Q: What does r2SCAN+rVV10 give for the reaction O-H* + MoO2Cl2 → O-MoO2Cl* + HCl at a full inhibitor layer of (dimethylamino)dimethyl(3,3,3-trifluoropropyl)silane (bound by SiMe2(C2H4CF3)(NMe2) + H* → SiC5H10F3* + C2H7N; 2.1 per nm²), less one molecule per cell, on amorphous SiO2 with 4.1 OH/nm² (1.45 nm² cell) (remark: one patch of a glass that a learned potential made; the slab has a lower form)?
A: The interatomic distance between the reacting hydrogen and chlorine atoms at the transition state is 1.53 Å, the interatomic distance between the reacting molybdenum and oxygen atoms at the transition state is 1.94 Å, the shortest of the 3 reacting O–H distances at the transition state is 0.99 Å, the longest reacting O–H bond distance in the transition-state structure, of 3 is 1.63 Å and the interatomic distance between the reacting molybdenum and chlorine atoms at the transition state is 2.82 Å.